Computed values

crystal  case  method  remark  passivation reaction energy (negative if exothermic) exchanging atoms with N2 molecules and graphite (Fermi level at mid-gap of 4H-SiC) [eV]
Si vacancy with 2 N in place of 2 C beside it near the interface of SiO2 on the polar faces of 4H-SiC  3.2 Å into the 4H-SiC from its (0001) silicon-face interface with SiO2 (interface 1)  HISS  one site in one model; the defect moves or rebonds away from this site; a broken-symmetry spin state; not checked against measurements  -6.22